Simulation summary

HSE06 on r2SCAN+rVV10 geometries predicts that Ga-substituted m-phase Hf$_{0.5}$Zr$_{0.5}$O$_2$ (P21/c) with a Ga cation fraction of 12.5% and a compensating O-vacancy fraction of 3.12% (in-plane lattice fixed to the polar phase's (111) plane at 0% biaxial strain, most stable orientation of this phase, one Hf$_{14}$Zr$_{14}$Ga$_4$O$_{62}$ special quasirandom structure) (remark: not checked against measurements; the monoclinic phase is strongly distorted) has a ΔE relative to the polar Pca2_1 film of -0.2 meV per formula unit.

PBEsol predicts that Mg segregated to the coincidence interface between Cu(001) and TiN(001) (A = 0.83 nm² per solute, coincidence lattice of 13:9 surface meshes, azimuthal rotation 33.7°, TiN strained by 1.5% and 1.5%) (remark: the same calculation in r2SCAN missed its lab check; an idealized interface, with no sites tried inside the TiN) has a free-surface minus interface segregation energy per solute atom (Rice-Wang, negative = embrittling), with the solute on the Cu fracture surface of -0.23 eV.